First-principles data

1. Bi2CuScS5 (Cmc21): r2SCAN meta-GGA electron density of states mass 0.42 m_e, effective density of conduction states at 300 K 6.9e+18 per cm³, distance to the next conduction band 0.22 eV, hole mass 1.1 m_e, hole density of states mass 1.9 m_e, effective density of valence states at 300 K 6.6e+19 per cm³
2. NiC8H12S4 (P-1): r2SCAN+rVV10 hole mass (at 4° from [01−1]) 0.40 m_e, hole mass (at 8° from [011]) 1.1 m_e, hole mass (at 9° from the normal to the bc plane) 2.8 m_e
3. PdTi4S8 (F-43m): r2SCAN meta-GGA mean Bader charge (Pd) 0.32 e, mean Bader charge (Ti) 1.84 e, mean Bader charge (S) -0.96 e
4. Sr2VMoO6 (Pmmm, orthorhombic): r2SCAN+U mean Bader charge (Sr) 1.64 e, mean Bader charge (V) 2.11 e, mean Bader charge (Mo) 2.47 e, mean Bader charge (O) -1.31 e